- Ta3ZrLaO11 (space group No. 5): r2SCAN V_zz(Zr) -9.26 ×10²¹ V/m², (V_xx − V_yy)/V_zz at the Zr site 0.80, magnitude of C_Q(Zr) 39.4 MHz, position of the highest-frequency peak in the zirconium NQR spectrum 10.8 MHz
- Au4In3Sn (space group Pmm2): r2SCAN V_zz(Sn) 5.14 ×10²¹ V/m², (V_xx − V_yy)/V_zz at the Sn site 0.95
- Ni2MgLa (space group No. 194): r2SCAN V_zz(La) -2.94 ×10²¹ V/m², (V_xx − V_yy)/V_zz at the La site 0.00, magnitude of C_Q(La) 14.7 MHz, position of the highest-frequency peak in the lanthanum NQR spectrum 3.14 MHz, V_zz(Mg) 3.06 ×10²¹ V/m², (V_xx − V_yy)/V_zz at the Mg site 0.00
- LaRhIrGa2 (space group I-4m2): r2SCAN V_zz(La) -17.0 ×10²¹ V/m², (V_xx − V_yy)/V_zz at the La site 0.00, magnitude of C_Q(La) 84.8 MHz, position of the highest-frequency peak in the lanthanum NQR spectrum 18.2 MHz, V_zz(Rh) 3.83 ×10²¹ V/m², (V_xx − V_yy)/V_zz at the Rh site 0.00
- Al12FeMn (space group No. 38): r2SCAN V_zz(Mn) 1.26 ×10²¹ V/m², (V_xx − V_yy)/V_zz at the Mn site 0.44, magnitude of C_Q(Mn) 10.0 MHz, position of the highest-frequency peak in the manganese NQR spectrum 2.91 MHz, V_zz(Fe) 1.54 ×10²¹ V/m², (V_xx − V_yy)/V_zz at the Fe site 0.74
- ZnSrSb2 (space group No. 129): r²SCAN+rVV10 V_zz(Sr) 0.61 ×10²¹ V/m², (V_xx − V_yy)/V_zz at the Sr site 0.00, magnitude of C_Q(Sr) 4.52 MHz, position of the highest-frequency peak in the strontium NQR spectrum 0.753 MHz, V_zz(Zn) -1.35 ×10²¹ V/m², (V_xx − V_yy)/V_zz at the Zn site 0.00
- double perovskite strontium yttrium tantalate: r2SCAN V_zz(Sr) -4.70 ×10²¹ V/m², (V_xx − V_yy)/V_zz at the Sr site 0.28, magnitude of C_Q(Sr) 34.7 MHz, position of the highest-frequency peak in the strontium NQR spectrum 5.74 MHz, V_zz(Y) 1.50 ×10²¹ V/m², (V_xx − V_yy)/V_zz at the Y site 0.11
- Ti4VCo3 (space group Pmmm): r2SCAN V_zz(V) -3.30 ×10²¹ V/m², (V_xx − V_yy)/V_zz at the V site 0.54, magnitude of C_Q(V) 4.15 MHz, position of the highest-frequency peak in the vanadium NQR spectrum 0.863 MHz
- CdRh2Gd2 (space group No. 71): r2SCAN V_zz(Cd) 17.7 ×10²¹ V/m², (V_xx − V_yy)/V_zz at the Cd site 0.50
- monoclinic hilgardite (Ca2B5O9Cl·H2O): r2SCAN V_zz(Cl) 2.47 ×10²¹ V/m², (V_xx − V_yy)/V_zz at the Cl site 0.76, magnitude of C_Q(Cl) 4.88 MHz, position of the highest-frequency peak in the chlorine NQR spectrum 2.66 MHz
- ZnCrTa (space group No. 166): r2SCAN V_zz(Zn) -2.20 ×10²¹ V/m², (V_xx − V_yy)/V_zz at the Zn site 0.43, magnitude of C_Q(Zn) 6.49 MHz, position of the highest-frequency peak in the zinc NQR spectrum 1.88 MHz
- CdTlKCl6 (space group No. 149): r²SCAN+rVV10 V_zz(K) -0.40 ×10²¹ V/m², (V_xx − V_yy)/V_zz at the K site 0.00, magnitude of C_Q(K) 0.576 MHz, position of the highest-frequency peak in the potassium NQR spectrum 0.288 MHz, V_zz(Tl) 0.125 ×10²¹ V/m², (V_xx − V_yy)/V_zz at the Tl site 0.00
- Ba8RhCu2 (space group C2/m): r²SCAN+rVV10 V_zz(Cu) 3.71 ×10²¹ V/m², (V_xx − V_yy)/V_zz at the Cu site 0.37, magnitude of C_Q(Cu) 19.7 MHz, position of the highest-frequency peak in the copper NQR spectrum 10.1 MHz
- Ba2PdP2O8 (space group No. 12): r2SCAN V_zz(Ba) -5.33 ×10²¹ V/m², (V_xx − V_yy)/V_zz at the Ba site 0.87, magnitude of C_Q(Ba) 30.4 MHz, position of the highest-frequency peak in the barium NQR spectrum 17.0 MHz, V_zz(P) -2.19 ×10²¹ V/m², (V_xx − V_yy)/V_zz at the P site 0.81
- Y3CBi (space group No. 63): r2SCAN V_zz(C) -0.51 ×10²¹ V/m², (V_xx − V_yy)/V_zz at the C site 0.27, V_zz(Bi) -8.16 ×10²¹ V/m², (V_xx − V_yy)/V_zz at the Bi site 1, magnitude of C_Q(Bi) 83.3 MHz, position of the highest-frequency peak in the bismuth NQR spectrum 12.7 MHz
- In3AuPd5 (space group No. 193): r2SCAN V_zz(In) 9.80 ×10²¹ V/m², (V_xx − V_yy)/V_zz at the In site 0.63, magnitude of C_Q(In) 183 MHz, position of the highest-frequency peak in the indium NQR spectrum 29.5 MHz